Calculated properties

Q: What does GGA-PBEsol give for the cobalt vanadium sulfide Co8VS8 [Fm-3m, #225]?
A: The largest atomic moment is 1.66 μB, the magnetisation is 0.00 T, the size of the spin polarisation at Fermi level is 0.0 % and the lead of parallel spins over the best other order is -36 meV per magnetic atom.

Task: estimate the r²SCAN result for Ac2CuO4 [I4/mmm].
Answer: density 9.47 g/cm³, energy above competing phases -18 meV/atom and cohesive energy 6.02 eV/atom